Computed values

bare Si(001) slab with the (2×1) reconstruction, band of the symmetric Si-H stretch of SiH2 bonded to two Si (one mode per cell) at the reacting site after the step SiH2(g) → SiH2* (at the two atoms of one dimer (bare Si and bare Si)), 2.4 nm² per periodic cell; r²SCAN+rVV10 (remark: the product may have lower forms); bond length averaged over the stretching bonds: 1.483 Å; axial component of the bond's Cartesian interatomic force constant: 17.0 eV/Å²
H-terminated 4H-SiC(000-1) (one H per surface C atom), band of the C-H stretch of CH bonded to three Si (12 modes per cell), 1.0 nm² per periodic cell; DFT (PBEsol); bond length averaged over the stretching bonds: 1.111 Å
α-cristobalite SiO2(101) surface with 4.9 single silanol groups per nm², band of the Si-O stretch of OH bonded to Si (mixed with the bend of OH bonded to Si; motion of the slab's own bonds; 4 modes per cell) at the reacting site before the step O-H* + Si(nPr)(OMe)3 → O-Si(nPr)(OMe)2* + MeOH, 1.6 nm² per periodic cell; DFT (PBEsol); bond length averaged over the stretching bonds: 1.642 Å
otherwise H-covered Si0.5Ge0.5(001)-2×1, band of the antisymmetric Si-H stretch of SiH3 bonded to Si (4 modes per cell) at the reacting site after the step Si2H6(g) → SiH3* + SiH3* (at the two atoms of one dimer (bare Si and bare Si)), 2.5 nm² cell; rev-vdW-DF2 (remark: the product may have lower forms); bond length averaged over the stretching bonds: 1.497 Å
clean Si0.75Ge0.25(001)-2×1, band of the symmetric Ge-H stretch of GeH3 bonded to Si (one mode per cell) at the reacting site after the step GeH4(g) → GeH3* + H* (at the two atoms of one dimer (bare Si and bare Si)), 2.4 nm² cell; DFT (PBEsol) (remark: the product may have lower forms); bond length averaged over the stretching bonds: 1.539 Å
OH/H-terminated Ge(100)-(2×1) (one of each per dimer, all OH on the same side of the dimer row), band of the symmetric Si-C stretch of CH3 bonded to Si (one mode per cell) at the reacting site after the step O-H* + SiMe3(NMe2) → O-SiMe3* + HNMe2, 1.3 nm² per periodic cell; rev-vdW-DF2 (remark: the product may have lower forms); bond length averaged over the stretching bonds: 1.874 Å
AlN(10-10) fully covered with Al–NH2 and N–H groups (one adsorbate per top-layer Al or N), band of the N-H stretch of weakly hydrogen-bonded NH bonded to three Al (one mode per cell) at the reacting site before the step N-H* + MoO2Cl2 → N-MoO2Cl* + HCl, 0.9 nm² per periodic cell; r²SCAN+rVV10; bond length averaged over the stretching bonds: 1.029 Å; axial component of the bond's Cartesian interatomic force constant: 36.1 eV/Å²; H-bond length d(H···N): 2.24 Å
hydroxylated m-ZrO2(-111) (4.5 μ-OH per nm²), band of the O-H stretch of OH bonded to two Zr (the higher in wavenumber of 2 such; one mode per cell) at the reacting site after the step O-H* + MoO2Cl2 → O-MoO2Cl* + HCl, 1.3 nm² per periodic cell; rev-vdW-DF2 (remark: the product may have lower forms); bond length averaged over the stretching bonds: 0.971 Å
GaN(10-10), with one F on each top Ga and one H on each top N, band of the Ga-F stretch of F bonded to Ga (6 modes per cell), 1.0 nm² per periodic cell; rev-vdW-DF2; bond length averaged over the stretching bonds: 1.792 Å
hydroxylated α-Al2O3(0001) (15.3 bridging OH/nm²), band of the O-H stretch of hydrogen-bonded OH bonded to two Al (the lower in wavenumber of 2 such; one mode per cell) at the reacting site after the step O-H* + O-MoF5* → (O)2MoF4* + HF (earlier: MoF6 binds at O-H and loses F as HF), 1.4 nm² per periodic cell; DFT (PBEsol) (remark: the product may have lower forms); bond length averaged over the stretching bonds: 0.990 Å
β-Si3N4(0001) with 6.0 NH2 and 6.0 NH per nm², band of the antisymmetric Si-H stretch of SiH3 bonded to N (one mode per cell) at the reacting site after the step N-H* + SiH3(NiPr2) → N-SiH3* + HNiPr2, 1.5 nm² cell; rev-vdW-DF2 (remark: the product may have lower forms); bond length averaged over the stretching bonds: 1.503 Å
bare Ru(0001), band of the symmetric Ru-C stretch of CH3 bonded to three Ru (mixed with the skeletal bend at Ru bonded to C and 9 Ru; one mode per cell) at the reacting site before the step Me* + H* → CH4 (earlier: CH4 dissociates at a bond to H), 1.0 nm² cell; rev-vdW-DF2; bond length averaged over the stretching bonds: 2.284 Å
hydroxylated m-HfO2(-111) (2.3 terminal OH and 2.3 μ-OH per nm²), band of the Hf-O stretch of OH bonded to Hf (mixed with the torsion of OH bonded to Hf; one mode per cell) at the reacting site before the step OH* + CF3COOH → O2CCF3* + H2O, 1.3 nm² per periodic cell; DFT (PBEsol); bond length averaged over the stretching bonds: 2.049 Å
hydroxylated β-Ga2O3(010) surface with 5.8 terminal and 5.8 bridging OH groups per nm², band of the antisymmetric Ga-O stretch of OH bonded to two Ga (mixed with the skeletal bend at OH bonded to two Ga; Ga-O stretch of OH bonded to Ga; 8 modes per cell), 1.4 nm² per periodic cell; rev-vdW-DF2; bond length averaged over the stretching bonds: 1.904 Å
hydroxylated cubic bixbyite In2O3(111) at a bridging OH coverage of 3.4 per nm², band of the Hf-O stretch of O bonded to Hf and three In (mixed with the skeletal bend at In bonded to six O; one mode per cell) at the reacting site after the step O-H* + HfCl4 → O-HfCl3* + HCl, 1.8 nm² per periodic cell; r²SCAN+rVV10 (remark: the product may have lower forms); bond length averaged over the stretching bonds: 1.939 Å; axial component of the bond's Cartesian interatomic force constant: 19.2 eV/Å²; portion of the band attributable to the stated motion: 64 %
Ir(111), with a quarter layer of O in fcc hollows (2×2), band of the antisymmetric Ir-O stretch of O bonded to three Ir (8 modes per cell), 1.0 nm² per periodic cell; rev-vdW-DF2; bond length averaged over the stretching bonds: 2.052 Å